DFT results

Zr4ZnAl [I422] was studied in r²SCAN, where its E_form equals -0.28 eV atom⁻¹.
Ba2PtAuAl4 [Amm2] was studied in r²SCAN, where its reflectivity for light of wavelength 450 nm equals 40 %, its reflectivity for light of wavelength 550 nm equals 45 %, its reflectivity for light of wavelength 633 nm equals 51 % and its reflectivity for light of wavelength 650 nm equals 52 %.
Zr₃Cu₄P₂ [P6̄2m] was studied in r²SCAN, where its 4d-projected electron count per Zr site in the occupied bands equals 3.3, its occupied Zr 4d band centre relative to EF equals -2.90 eV, its 3d-projected electron count per Cu site in the occupied bands equals 9.7, its occupied Cu 3d band centre relative to EF equals -3.65 eV, its 3p-projected electron count per P site in the occupied bands equals 3.9 and its occupied P 3p band centre relative to EF equals -4.82 eV.
Cs3SrNp2O9 [P3m1] was studied in r2SCAN+U, where its E_hull equals 83 meV per atom and its density ρ equals 6.87 g/cc.
Y2HfNbN4 [P2/m] was studied in r²SCAN, where its interband part of Im ε(ω) at a photon energy of 0.5 eV equals 36, its interband part of Im ε(ω) at a photon energy of 0.75 eV equals 23, its interband part of Im ε(ω) at a photon energy of 1 eV equals 30, its interband part of Im ε(ω) at a photon energy of 1.25 eV equals 20, its interband part of Im ε(ω) at a photon energy of 1.5 eV equals 10 and its interband part of Im ε(ω) at a photon energy of 2 eV equals 5.3.
Ba₂MgPt₂In₃ [Cm] was studied in r²SCAN, where its lightness in the CIE L*a*b* color space equals 75, its a* equals 2, its b* (CIELAB color) equals -1 and its C* equals 2.
Y₆NiAs₂ [P6̄2m] was studied in r²SCAN, where its logarithmic derivative of the magnetic moment with respect to volume equals 0.21 and its bulk modulus under hydrostatic loading equals 68.1 GPa.
Cr3Al8 [C2/m] was studied in r²SCAN, where its shear modulus equals 81.3 GPa, its tensile modulus equals 191 GPa, its Poisson's coefficient ν equals 0.17, its density ρ equals 3.79 g/cc, its bulk modulus under hydrostatic loading equals 97.6 GPa and its universal anisotropy index A^U equals 0.39.